First-principles data

sulfur vacancy with added NH near the interface of amorphous SiO$_{2}$ on monolayer MoS$_{2}$, within 1L MoS$_{2}$, 1.5 Å away from interface no. 1 / HSE06+D3(BJ) (remark: one site in one model; not checked against measurements) / binding energy (positive if bound) relative to a free NH radical (charge 0 before and after) 6.53 eV / binding energy (positive if bound) relative to a free NH radical (Fermi level at the VBM of monolayer MoS2) 6.53 eV / binding energy (positive if bound) relative to a free NH radical (Fermi level at mid-gap of monolayer MoS2) 6.53 eV